Calculated properties

Crystal & System & Theory & Remark & Largest free energy barrier at 25 °C measured from the reactants or any preceding minimum [kJ/mol] & Base-10 logarithm of the per-bond Eyring rate in s⁻¹ at 25 °C and an etchant concentration of 1 mol L⁻¹ \\
\hline
Si-Si scission of SiF₃-SiH₂BH₃⁻ by OH⁻, aqueous phase, B:Si cluster model & 3 further explicit waters, etchant at 1 mol/L, associative path & LC-ωPBE-D3(BJ)/SMD//B3LYP-D4 & this method missed its lab check; continuum solvation is poor at so high a charge & 139.7 & -11.7 \\